Q: What does DFT-r2SCAN give for cubic Ca2Ta2O6F [Fd-3m]?
A: The formation energy is -3.31 eV/atom.

Q: What does r2SCAN+rVV10 give for Tl3BS3 [P21/m]?
A: The formation energy is -0.51 eV/atom.

Q: What does r2SCANh give for monoclinic Na2Pb3S4 [C2/c]?
A: The formation energy is -0.81 eV/atom.

Task: estimate the DFT-r2SCAN result for orthorhombic ordered Sc3.5In1.5N [Cmmm].
Answer: formation energy -1.12 eV/atom